When the Pd_Zr defect in baddeleyite (ZrO2) (spin magnetic moments of 0 and 1 μB in charge states 0 and -1, respectively) is calculated with DD-r²SCAN + one-dimensional multiphonon theory with HSE06 coupling (remark: from an extrapolated curve; such values missed their lab check badly, and real capture can be far faster), the electron capture cross-section σ_n at 300 K via direct multiphonon emission, defect charge q = 0 before capture is 2.1e-23 cm².
When an In atom (neighbours O at 2.02, 2.05, 2.10, 2.13 and 2.59 Å; nearest metal Ga at 3.15 Å; 7.07 Å from the defect) at an O vacancy holding one H (charge 0; as H on metal; the missing O was bonded to 1 In, 1 Ga and 1 Zn; nearest metals Zn at 2.3 Å, Ga at 2.4 Å, In at 2.6 Å, Ga at 2.9 Å and Zn at 3.1 Å) in amorphous In-Ga-Zn oxide (In:Ga:Zn = 1:4:1) is calculated with r2SCAN meta-GGA (remark: not checked against measurements; a learned potential made the glass; this method's Ga and In couplings were 30 to 70% too small in two measured radicals; the isotropic part lacks core polarization; this form is never the stable one in HSE06), the isotropic part of the ¹¹⁵In hyperfine tensor is 64.7 MHz, the ¹¹⁵In hyperfine coupling tensor principal component (smallest in magnitude) is 63.5 MHz, the middle eigenvalue of the In-115 hyperfine matrix (ordered by magnitude) is 63.9 MHz and the largest-magnitude eigenvalue of the In-115 hyperfine matrix is 66.7 MHz.
We ran r2SCAN meta-GGA on Al on In's site next to W on In's site in bixbyite In2O3 (Ia-3) (charge +3, on the In site with 6 O at 2.13 to 2.23 Å, atom: W with 6 O at 1.85 to 2.11 Å, part of the defect) and found that its QTAIM atomic charge of W in the ground state is 3.01 e.
When O on N's site next to Sc on Al's site in wurtzite AlN (P63mc) (in its lowest form at each charge) is calculated with r2SCAN meta-GGA (remark: not checked against measurements), the lowest diagonal component of the elastic dipole tensor in its principal axes, for charge state +1 and a Fermi level at the valence band edge (positive if it swells the crystal) is 4.6 eV, the median eigenvalue of P_ij for q = +1 and E_F = E_v (positive = lattice expansion) is 7.2 eV and the largest principal elastic dipole component, q = +1, Fermi level referenced to and set at the VBM (positive sign for lattice dilation) is 10.1 eV.
When a free-standing (001) film of 6 cation layers cut from θ (C2/m) Al2O3 (indexed on a 11.8 × 2.9 × 5.6 Å cell, 2×1 cell, with 2 × (O replaced by 2 F) on each face per 34 Å² cell) is calculated with PBEsol on r²SCAN+rVV10 geometries (remark: not checked against measurements), the surface reaction energy for HF on the bare film, per O swapped for 2 F with H2O eliminated (negative if downhill) is -2.728 eV.
When a shorted metal-ferroelectric-metal structure of Pca2_1 Hf0.5Zr0.5O2(001) with Ti-terminated TiN(111) as top and bottom electrodes (8 cation planes thick, ordered alloy, rock-salt TiN strained to fit the film, abrupt single-domain model, polarization counted from cubic fluorite, with 1 O removed for each outermost cation at its top interface, at the top electrode) is calculated with r²SCAN+rVV10 (remark: this method missed its lab check; a band edge is near the Fermi level in r2SCAN+rVV10, so carriers may spill into the film; electrons in the film probably pin an interface's barrier; includes any change in the interface's bonding), the ΔΦ_B for electrons (P away from electrode − P toward electrode) is 1.03 eV.
We ran PBEsol on r²SCAN+rVV10 geometries on a shorted capacitor of tetragonal (P4mm) PbTiO3 (001) between Au(001) electrodes (16 cation planes thick, ending in TiO2 below and PbO above, fcc Au strained to fit the film, abrupt single-domain model, polarized toward the top interface) (remark: the same calculation in HSE06 missed its lab check; the electrode is strained by up to 5.7%; a band edge may be pinned at the Fermi level) and found that its electron injection barrier at the electrode from which the polarization points away is 1.00 eV, its E_C − E_F at the interface that the polarisation points towards is 0.28 eV, its p-type Schottky barrier with polarisation pointing away from the interface is 0.65 eV and its hole SBH at the interface on the head side of the polarization vector is 1.37 eV.
We ran r2SCAN meta-GGA on Mn_Si at the 30° Shockley partial in cubic Si (Fd-3m) (Burgers vector 1/6⟨112⟩, line along ⟨110⟩, glide plane (111), core structure: glide set, with its core atoms paired along the line, one defect per 15.4 Å of line) and found that its nearest-neighbour distance of Mn in the bulk, charge state 0 is 2.41 angstrom, its Löwdin partial charge of Mn in the bulk for the 0 charge state is 0.85 e, its m_Hirshfeld(Mn) in the bulk, q = 0 is 3.49 μ_B and its defect-induced volume change upon relaxation in the bulk, charge 0 is 2.8 Å^3.
We ran HSE06 hybrid DFT on the Cd_Ge defect in alpha-GeSe (chemical potentials referenced to the elemental phases) (remark: not checked against measurements) and found that its defect formation enthalpy with the Fermi energy at midgap is -0.27 eV, its q minimizing the formation energy E_f(q) at E_F = E_g/2 above the VBM is 0.00 e, its energy of formation for net charge 0 with the electron chemical potential at the VBM is -0.27 eV, its energy of formation for net charge -1 with the electron chemical potential at the VBM is 0.89 eV and its energy of formation for net charge -2 with the electron chemical potential at the VBM is 2.12 eV.
When (Na, F) co-substituted perovskite SrHfO3 (1 Na on Sr sites and 1 F on O sites per 8 formula units) (cell relaxed to zero stress, most favorable configuration found, in space group Pm, pseudocubic coordinate system with a ≤ b ≤ c) is calculated with DFT (PBEsol) (remark: the same calculation in PBEsol on the r2SCAN+rVV10 structure missed its lab check), the clamped-ion permittivity ε_∞,a is 4.37, the electronic dielectric constant ε_∞ along b is 4.35 and the cc component of the high-frequency dielectric tensor ε_∞ is 4.22.
When the NbCl5 + PH3 → Nb(PH2)Cl4 + HCl TS (protolysis, gas phase) (singlet reaction channel) is calculated with ωB97X-D3(BJ), the modulus of the imaginary frequency ω‡ is 764 1/cm and the Hirshfeld charge of the first reactant fragment is -0.06 e.
When the aqueous cleavage of the Si-O bond of SiF3-OAl(OH)3⁻ (a cluster model of a silicate of Al) by F⁻ (3 further explicit waters, etchant at 1 mol/L, associative path) is calculated with ωB97M-V/SMD//B3LYP-D4 (remark: this method missed its lab check; continuum solvation is poor at so high a charge; includes the metal's uptake of water; the metal may hold too few waters; forms with a further bridge, which can be much lower, were left out), the electronic energy of adduct INT3 minus the sum of the electronic energies of the isolated reactants is -84.2 kJ/mol, the electronic energy change from the isolated reactants to the fourth TS (cleavage of the silicon–oxygen bond) is -53.0 kJ/mol and the relative electronic energy of the product complex (separated reactants set to zero) is -74.9 kJ/mol.
We ran HISS on interstitial O near the interface of monoclinic HfO2(001) on amorphous SiO2 (0.3 Å into the monoclinic HfO2 from interface 2, bonded to 2 O at charge +2, bonded to 2 Hf + 1 Si at charge -2) (remark: one site in one model; the defect moves or rebonds away from this site; its depth differs with its charge; the same calculation in HSE06 missed its lab check) and found that its (+2/+1) charge transition level above the VBM of monoclinic HfO2 is 1.07 eV and its (+1/0) charge transition level above the VBM of monoclinic HfO2 is 2.42 eV.
We ran HSE06 on r²SCAN geometries on interstitial Ni in amorphous ZnSnO3 (q = +3, midgap Fermi level, mean over the most stable site in each supercell) (remark: not checked against measurements; a learned potential made the glass; charge or spin leaves the guest in some cells) and found that its formation energy with μ_Ni set to the energy of an isolated Ni atom is -5.13 eV.
We ran HISS on substitutional C on the Si site with added F near the SiO2/4H-SiC{0001} interface (5.8 Å from the SiO2/4H-SiC(0001) Si-face interface (interface 1), on the 4H-SiC side) (remark: one site in one model; a metastable level in HSE06; the same calculation in HSE06 missed its lab check) and found that its ε(+1/0) − E_VBM, 4H-SiC is 2.14 eV and its ε(0/-1) − E_VBM, 4H-SiC is 1.99 eV.
When Cl_O-Li_Ga in monoclinic Ga2O3 (charge +1, spin 1, on the Ga site with 4 O at a mean 1.84 Å and the O site with 3 Ga at a mean 1.91 Å, about Cs symmetry, nucleus: O with 3 Ga at 1.86 to 2.04 Å, 2.4 Å from the atom with the most spin, mean of 2 alike) is calculated with r²SCAN on HSE06 geometries, the C_Q(¹⁷O) is 1.81 MHz and the site spin magnetisation (Voronoi-cell integration) is 0.208 electrons.
When W_Hf-H_i in ordered Hf0.5Zr0.5O2 (Pc) (total magnetization (μB): 2 for q = +1, 1 for q = 0, metastable minimum for q = +1) is calculated with DD-r²SCAN (remark: a lower electronic state was found; the host also self-traps holes; such values missed their lab check), the vertical emission energy for radiative hole capture at charge state 0 is 0.84 eV.
When C_As-O_As in zinc-blende AlAs (charge 0, Cs symmetry, local vibrational mode: the 11th highest of 12 found about its light atoms, in a phonon gap) is calculated with r2SCAN meta-GGA (remark: further local modes may be missing), the modal KE fraction (Al neighbour, 1.93 Å from defect O) is 0.25, the proportion of the vibrational mode's kinetic energy localised on the oxygen of the defect is 0.12, the KE(Al)/KE(mode) for Al at 1.94 Å from defect O (higher ratio of 2 such atoms) is 0.11, the mode kinetic energy fraction on Al at 1.94 Å from the defect O atom (lower value of 2 such neighbors) is 0.09, the squared amplitude of the normalised mass-weighted eigenvector on a nearby As atom (highest value among 4 such atoms) is 0.08 and the fractional contribution of a nearby arsenic atom to the kinetic energy of the mode (2nd highest of 4 such contributions) is 0.07.
When the aqueous cleavage of the Sn-O bond of SnF3-OSi(OH)3 (a cluster model of a silicate of Sn) by H3PO4 (3 further explicit waters, etchant at 1 mol/L, a path on which the metal first binds the new group) is calculated with ωB97M-V/SMD//B3LYP-D4 (remark: this method missed its lab check; the metal has fewer neighbors than in many solids, so may react far more easily than its film; the metal may hold too few waters; ωB97M-V's barriers on metals are below measured ones; forms with a further bridge, which can be much lower, were left out), the Δ‡G at 25 °C (greatest increase from the reactants or any preceding local minimum) is 58.2 kJ/mol and the lg(k/s⁻¹) per bond from Eyring theory at 25 °C and c(etchant) = 1 mol/L is 2.6.
When the reaction Al(C2H5)3* → Al(C2H5)2* + C2H5* on Al/Ni-terminated NiAl(110) precovered with 2.4 dmap per nm² (1.64 nm² cell, dmap: 1-dimethylamino-2-propoxide) is calculated with rev-vdW-DF2 (remark: this method missed its lab check on clean surfaces' barriers; it may split as it lands; the layer has a lower arrangement that the search missed; the saddle has no imaginary mode on a rigid slab), the activation barrier relative to the adsorbed reactant is 0.67 eV.
We ran r2SCAN meta-GGA on Mg migration by the vacancy mechanism in Nb4N3 (I4/mmm) (on Nb's site, paired with a vacancy of Nb) (remark: this method missed its lab check) and found that its extrinsic diffusion activation energy (fixed vacancy concentration) is 3.50 eV.
When In2O3 (Ia-3) doped on In sites at an atomic ratio P/(P + In) = 6.25% (1.9×10²¹ cm⁻³) (periodic neutral impurity centers of point group 2, first coordination shell of 6 O, pristine r2SCAN lattice vectors, non-SOC calculation) is calculated with r2SCAN meta-GGA (remark: not checked against measurements; the host is distorted throughout the cell), the E_F relative to the CB edge (undoped host, rigid bands, equal number of added electrons) is 2.309 eV and the DOS at the Fermi level in the rigid-band approximation (undoped host, same electron density) is 3.8e+21 per eV per cm³.
When polar orthorhombic (Pca21) HfO2 with La on 6.25% of the cation sites and compensating vacancies on 1.56% of the O sites (biaxially strained (-3%) (111) film, single Hf30La2O63 SQS, coherent polarization reversal by exchange of the polar and nonpolar spacer layers) is calculated with r2SCAN meta-GGA (remark: not checked against measurements), the energy barrier for polarization reversal is 57.0 meV per formula unit, the energy of the polarization-reversed state with respect to the starting state, for a fixed dopant arrangement is 36.8 meV per formula unit and the ferroelectric polarization P_s along c, half of the total reversal 2P_s is 50.4 μC/cm2.
We ran r²SCAN+rVV10 on a C atom (bonded to 3 H and O) of intact adsorbed MeOH on clean wurtzite ZnO(10-10) (0.75 nm⁻² coverage) and found that its minimum bond distance r_min(C–H) is 1.09 angstrom, its C-H bond length (max) is 1.10 angstrom, its carbon–oxygen bond length is 1.44 angstrom and its height h above the top non-H atom of the adsorbate-free slab is 2.4 angstrom.
When gaseous Nb(NH2)3 (name: triamidoniobium) is calculated with binary-encounter-Bethe (BEB) theory on G0W0 levels//ωB97X-D3(BJ) (remark: not checked against measurements), the total electron ionization cross section at 8 eV is 0.445 Å², the total electron ionization cross section at 10 eV is 1.24 Å², the total electron ionization cross section at 12 eV is 2.53 Å², the total electron ionization cross section at 15 eV is 4.58 Å², the total electron ionization cross section at 20 eV is 7.85 Å² and the total electron ionization cross section at 30 eV is 11.9 Å².
When an O atom (bonded to 2 Si at 1.63 to 1.64 Å with an angle of 142°; 3.8 Å from the defect's centre; 2.0 Å into the amorphous SiO2 from the SiO2/HfO2 interface nearest the channel's lower face) at a Si dangling bond (backed by two Si and one O) with added OH (charge 0; 0.7 Å into the amorphous SiO2 from the Si/SiO2 interface at the channel's lower face) in a stack of La-doped HfO2/SiO2/Si(001) is calculated with r²SCAN ΔSCF on HSE06 geometries (remark: atoms' shifts narrowly missed their lab check; one small model of the interface), the O 1s CLS vs. the average BE in the interior of the defect-free a-SiO2 layer atop the channel is 0.00 eV.
We ran rev-vdW-DF2 on the band of the bend of OH bonded to Si (mixed with the Si-O stretch of OH bonded to Si; the 2nd highest in wavenumber of 3 such; one mode per cell) at the reacting site before the step O-H* + O-Hf(OH)3* → (O)2Hf(OH)2* + H2O (earlier: HfCl4 binds at O-H and loses Cl as HCl, then H2O replaces the grafted group's Cl with OH, releasing HCl (three times)) on amorphous SiO2 with 4.1 OH per nm² (1.5 nm² cell) (remark: such values missed their lab check in r2SCAN+rVV10; one small patch, and a learned potential made the glass) and found that its band position (harmonic approximation) is 1022 1/cm.
We ran PBE0-D3(BJ)//ωB97X-D3(BJ) on the prereaction complex for gas-phase formation of Ta(NH2)2I3 and HI from Ta(NH2)I4 and NH3 by protonolysis (multiplicity: singlet) (remark: not checked against measurements) and found that its relative enthalpy at 298 K (vs. separated reactants) is -97.3 kJ/mol.
We ran r²SCAN+rVV10 on the short-circuited Ru(0001)/Pca2_1-Hf0.5Zr0.5O2(111)/Ru(0001) heterostructure (6 cation planes thick, ordered alloy, hcp Ru strained to fit the film, abrupt single-domain model, polarization counted from cubic fluorite, with Sn in place of all the outermost cations at its top interface, polarized toward the top interface) (remark: the same calculation in HSE06 missed its lab check) and found that its electron injection barrier at the electrode from which the polarization points away is 1.84 eV, its E_C − E_F at the interface that the polarisation points towards is 2.13 eV, its p-type Schottky barrier with polarisation pointing away from the interface is 2.78 eV and its hole SBH at the interface on the head side of the polarization vector is 2.49 eV.
When Al_La-Y_La in hexagonal La2O3 (charge -1, spin 1/2, about Cs symmetry, nucleus: La with 7 O at 2.41 to 2.94 Å, 3.64 Å from the atom with the most spin, mean of 2 alike) is calculated with HSE06 hybrid DFT (remark: the isotropic part lacks core polarization), the A_iso(¹³⁹La) is 15.6 MHz and the b(¹³⁹La) (A∥ = a_iso + 2b) is 8.08 MHz.
When the gas-phase dissociation BBr3(NHMe2)⁻ (in loosely held pieces) → BBr3⁻ + HNMe2 is calculated with ωB97M-V//ωB97X-D3(BJ) (remark: not checked against measurements), the reaction energy for dissociation at 0 K is 1.07 eV.
When the reaction Al(C2H5)(EtCp)* → Al(C2H5)* + (EtCp)* on Al-terminated Ni2Al3(10-11) is calculated with optB88-vdW//rev-vdW-DF2 (remark: this method puts whole depositions too far uphill; an adsorbate's ring lies on the surface, and has nearly left its metal), the reaction energy relative to isolated adsorbed species, without coadsorbate interactions is -0.69 eV.